Q: What does optB88-vdW//rev-vdW-DF2 give for the decomposition step of surface-bound cyclic C(CH2CH3)(O)CHCCHCH to cyclic C(CH2CH3)(O)CHCCCH plus adsorbed H on Ir(100) (remark: not checked against measurements)?
A: The reaction energy with each species adsorbed separately is -0.04 eV.

Task: estimate the r²SCAN+rVV10//rev-vdW-DF2 result for the AlHI–I bond-breaking step AlHI2* → AlHI* + I* on Al-terminated D023-ZrAl3(110) (remark: this method puts whole depositions too far uphill).
Answer: reaction energy with each species adsorbed separately 0.15 eV

Q: What does rev-vdW-DF2//r²SCAN+rVV10 give for the etch step (*O)SiF2(CH3) + HF(g) + NH3(g) → *OH + NH3(g) + SiF3(CH3)(g) (HF breaking the last Si-O back bond, with NH3 as the proton's relay) on α-cristobalite SiO2(101) with 4.9 single silanols per nm² (1.63 nm² cell) (remark: not checked against measurements)?
A: The energy of the separated products relative to the separated reactants is 0.02 eV, the energy of the separated products relative to the separated reactants for the best site found is -0.09 eV, the ΔE_rxn from isolated reactants to adsorbed products (before desorption) is -1.10 eV and the ΔE for desorbing both volatile reaction products is 1.12 eV.

Task: estimate the optB88-vdW//rev-vdW-DF2 result for the conversion of surface-bound HCOOH to surface-bound HCOO and one H adatom on Ru(10-15) with acac preadsorbed at an areal density of 1.8 nm⁻² (1.69 nm² cell, acac: acetylacetonate) (remark: not checked against measurements).
Answer: reaction energy with each species adsorbed separately -1.19 eV

Task: estimate the optB88-vdW//rev-vdW-DF2 result for the reaction Ir(CH2CHCH2)* → Ir(CH2CHCH)* + H* on Si-terminated IrSi(011) (axes b < a < c) precovered with 2.5 Cl per nm² (1.57 nm² cell) (remark: this method puts whole depositions too far uphill).
Answer: reaction energy with each species adsorbed separately 0.74 eV

Q: What does rev-vdW-DF2 give for the reaction Rh(cyclo[CH2CHCHCHCHCH])(MeCp)* → Rh(MeCp)* + cyclo[CH2CHCHCHCHCH]* on Rh(100) (remark: this method puts whole depositions too far uphill; a bond is so stretched that an adsorbate may be little more than its pieces; a ligand is bound by another atom than usual; an adsorbate's ring lies on the surface, and has nearly left its metal)?
A: The reaction energy with each species adsorbed separately is -0.47 eV.

Q: What does optB88-vdW//rev-vdW-DF2 give for the reaction cyclo[C(CH3)(SiI2)CHCHCHCH]* → cyclo[C(CH3)(SiI)CHCHCHCH]* + I* on Sc/Si-terminated ScSi(010) (axes c < a < b) (remark: not checked against measurements; a pose with a barely broken bond is lower)?
A: The reaction energy with each species adsorbed separately is -0.59 eV.

Q: What does r²SCAN+rVV10//rev-vdW-DF2 give for the elementary step NiCl2(ads) + H(ads) → NiCl(ads) + HCl(ads) on Si-terminated NiSi2(111) at a precoverage of 7.8 H nm⁻² (1.15 nm² cell) (remark: this method puts whole depositions too far uphill; the layer rearranges into a higher form than its reference, and a lower one may exist; it may split as it lands; an adsorbed state may be short-lived)?
A: The reaction energy with each species adsorbed separately is 0.18 eV.

Q: What does RPBE//r²SCAN+rVV10 give for the etch step *Mo + *OH + HBr(g) → *Mo-Br + H2O(g) (HBr turning OH into H2O; once the site has reacted with 1 HBr) on Mo(110)–O(2×1), 0.5 ML, 3-fold hollow (1.12 nm² cell) (remark: not checked against measurements; other bonds change too)?
A: The lowest reaction energy found among the sites, separated reactants to separated products is -0.88 eV.

Task: estimate the r²SCAN+rVV10 result for the reaction W-O + H2O → W-OH + H-O of one molecule with one W-O bond in non-crystalline WO3 (at one 1.84 Å bond picked for a low product, with the attacked W bonded to 4 O, and the leaving O to 2 W at an angle of 122° to the bond) (remark: this method missed its lab check on reaction energies; a learned potential made the glass; its cells are open ones, with large voids; the search is unsure in glasses with a metal).
Answer: reaction energy ΔE referenced to the isolated molecule and the bare glass, negative if favorable -1.32 eV

Q: What does r²SCAN+rVV10//rev-vdW-DF2 give for CH3CH(CH2)OH(ads) → CH3C(CH2)OH(ads) + H(ads) on the W(110) surface (remark: not checked against measurements)?
A: The reaction energy with each species adsorbed separately is -0.84 eV.

Task: estimate the rev-vdW-DF2 on r²SCAN+rVV10 geometries result for the reaction P-O + HBr → P-Br + H-O of one molecule with one P-O bond in Si28B6P4O75 glass (a borophosphosilicate with Si, B and P in the atomic proportions 14:3:2) (mean over 3 typical bonds) (remark: the same calculation in r2SCAN+rVV10 missed its lab check on reaction energies; the glass is a bond-switching model; at some sites it includes a lasting rearrangement of the glass).
Answer: reaction energy ΔE referenced to the isolated molecule and the bare glass, negative if favorable 0.82 eV